Ge diffusion along the Σ5 (210)[001] symmetric tilt grain boundary in fcc Al | RPBE (remark: the same calculation in r2SCAN missed its lab check) | E_a along [001], with any defect formation energy included: 0.49 eV | E_a along [1-20], with any defect formation energy included: 0.80 eV | minimum activation energy over directions, referenced to bulk diffusion: -0.65 eV | ΔQ + E_seg for the direction of lowest activation energy, with ΔQ = Q_gb − Q_bulk: -0.94 eV
Cu self-diffusion along the Σ27 (115)[1-10] symmetric tilt grain boundary in fcc Cu | PBEsol (remark: the same calculation in r2SCAN missed its lab check) | E_a along [1-10], with any defect formation energy included: 1.32 eV | E_a along [55-2], with any defect formation energy included: 1.61 eV